Computed values

Within transition-state theory on r²SCAN+rVV10, the reaction WCl5 → WCl4* + Cl* on clean (0001) surface of cobalt (0.84 nm² periodic slab, gas held at 10 Pa) (remark: this method missed its lab check on sticking probabilities; its electronic state is in doubt; the product can fall back, so it assumes a further step that takes 1 s) is found to have a log10(net TOF / s⁻¹) at 150 °C, without competing reactions of 4.1, a log10(net TOF / s⁻¹) at 250 °C, without competing reactions of 3.9, a log10(net TOF / s⁻¹) at 350 °C, without competing reactions of 3.5 and a log10(net TOF / s⁻¹) at 450 °C, without competing reactions of 3.1.

Within transition-state theory on rev-vdW-DF2//r²SCAN+rVV10, the reaction MoF6 → MoF5* + F* at a full inhibitor layer of acetic acid (bound by AcOH → C2H3O2* + ½ H2; 7.4 per nm²), less one molecule per cell, on clean (110) surface of tungsten (1.48 nm² periodic slab, gas held at 10 Pa) (remark: not checked against measurements; a product has no bond to the surface, and might desorb; each molecule is taken to wait as the bound ion; with estimated vibrations) is found to have a log10 of the rate constant of the reverse reaction in s⁻¹ at 400 °C of 0.8.